Simulation summary

1. GaN (hexagonal, P63mc) with 6.25% Sn occupancy on the N site (2.7×10²¹ cm⁻³), periodic array of neutral dopants, at the undoped r2SCAN lattice, no spin-orbit coupling: LAK on r²SCAN geometries (remark: not checked against measurements) calculated impurity-band centre of the third-lowest majority-spin in-gap band, measured from the valence-band maximum 2.28 eV, calculated bottom of the third-lowest majority-spin impurity band in the gap (above the valence band edge) 1.48 eV, calculated top of the third-lowest majority-spin impurity band in the gap (above the valence band edge) 2.92 eV, third-lowest in-gap impurity band occupancy, majority channel 81 %, share on Sn of the third-lowest majority-spin impurity band in the gap 37 %, share on Sn's neighbors of the third-lowest majority-spin impurity band in the gap 27 %